Computed values

reaction SiH2I2* → SiH2I* + I* on Si-terminated IrSi(011) (axes b < a < c) precovered with 4.4 PF3 per nm², 1.57 nm² cell by RPBE//rev-vdW-DF2 (remark: not checked against measurements; an adsorbed state may be short-lived) => reaction energy relative to isolated adsorbed species, without coadsorbate interactions 0.94 eV
CH3CH2OH(ads) → CH3CH2O(ads) + H(ads) on Ir(111) at a PF3 precoverage of 2.9 nm⁻², 1.03 nm² cell by r2SCAN+rVV10//rev-vdW-DF2 (remark: not checked against measurements) => reaction energy relative to isolated adsorbed species, without coadsorbate interactions 0.15 eV
scission of surface-bound CNH2 into surface-bound NH2 and a carbon adatom on the Al/Ru termination of RuAl(110) by r2SCAN+rVV10//rev-vdW-DF2 (remark: not checked against measurements; the slab's lower magnetic state isn't used) => reaction energy relative to isolated adsorbed species, without coadsorbate interactions -0.08 eV
reaction Ni(Me-amd)2* → Ni(Me-amd)* + Me-amd* on Al-terminated Ni2Al3(10-11), Me-amd: N,N'-dimethylacetamidinate by r2SCAN+rVV10//rev-vdW-DF2 (remark: this method puts whole depositions too far uphill) => reaction energy relative to isolated adsorbed species, without coadsorbate interactions -1.14 eV
Si(CH3)2(CHCH2)* dissociating to Si(CH3)2* + CH2CH* on Al/Cu-terminated η2 CuAl(001) in the b < c < a axis convention by rev-vdW-DF2 (remark: not checked against measurements) => reaction energy relative to isolated adsorbed species, without coadsorbate interactions 0.77 eV
SiBr3Cl* dissociation to SiBr3* + Cl* over the hexagonal MoSi2(10-11) surface with Si termination by optB88-vdW//rev-vdW-DF2 (remark: not checked against measurements; the surface itself rearranges) => reaction energy relative to isolated adsorbed species, without coadsorbate interactions -0.89 eV
dissociation of adsorbed SiH3F into adsorbed SiH3 and F on the Si/Ti-terminated Ti5Si3(0001) surface by RPBE//rev-vdW-DF2 (remark: not checked against measurements; the program warned about an electronic state) => reaction energy relative to isolated adsorbed species, without coadsorbate interactions -0.82 eV
clean wurtzite ZnO(10-10) surface, etch step (*F)(*O)3ZnF → the surface without it + ZnF2(g) (ZnF2 leaving; once the site has reacted with 2 HF), 1.34 nm² cell by r2SCAN+rVV10 (remark: not checked against measurements; it's only for a move to another site) => energy change to the adsorbed products prior to desorption 1.75 eV
elementary step HCOOH* ⟶ COOH* + H* on a Ru(10-15) surface precovered with 2,4-dimethylpentadienyl (C7H11) at 1.2 nm⁻², 1.69 nm² cell, dmpd: 2,4-dimethylpentadienyl by optB88-vdW//rev-vdW-DF2 (remark: not checked against measurements) => reaction energy relative to isolated adsorbed species, without coadsorbate interactions -0.51 eV
amorphous SiO2 surface bearing 4.1 OH groups per nm², reaction O-H* + O-Sb(NMe2)2* → (O)2Sb(NMe2)* + HNMe2 (later ligand exchange; following O-H* + Sb(NMe2)3 → O-Sb(NMe2)2* + HNMe2; the grafted Sb is bonded to one O of the surface), 1.45 nm² cell by HSE06-D3(BJ)//r2SCAN+rVV10 (remark: not checked against measurements; one patch of a glass that a learned potential made) => energy change of reaction to the separated products at the most favorable site identified 0.45 eV
monoclinic ZrO2(-111) bearing 4.5 bridging OH per nm² (hydroxylated), reaction O-H* + AlEt3 → O-AlEt2* + C2H6 (first ligand exchange), 1.33 nm² cell by rev-vdW-DF2//r2SCAN+rVV10 (remark: not checked against measurements) => final-state energy with the by-product desorbed, referenced to the isolated reactants -3.09 eV, reaction energy ΔE from non-interacting reactants to adsorbed products, desorption not included -3.30 eV, energy cost of releasing the product molecule from the surface into the gas phase 0.20 eV
surface step CH2OH* → CH2* + OH* on Al-terminated ZrAl3(110) with the D0₂₃ structure by optB88-vdW//rev-vdW-DF2 (remark: not checked against measurements) => reaction energy relative to isolated adsorbed species, without coadsorbate interactions -1.92 eV